ZrSiN2O [Cm], cell parameters taken from GeSiN2O / DFT-LDA / calculated lowest direct band-gap energy E_dir: 3.027 eV
ordered Ge0.3Si0.7 [Imm2], at a pressure of 2 GPa / PBEsol0 / calculated lowest direct band-gap energy E_dir: 1.544 eV
Ta3SbO10 [Pm] / DFT (PBE) / density ρ: 6.916 g/cm³ / nearest-neighbor distance averaged over all atoms: 1.944 angstrom / unit-cell parameter a: 3.879 angstrom / cell parameter along the b axis: 3.881 angstrom / cell parameter along the c axis: 13.15 angstrom / conventional unit cell angle β: 90.01 deg
Au3Ag3Sn2 [Pmm2], [010] axis strained by +1.6%, remaining dimensions unchanged / PET-OMAD-S (machine-learned potential) / ΔE vs. the undeformed cell: 2.066 meV atom⁻¹ / uniaxial stress (+ tensile, − compressive): 2.098 GPa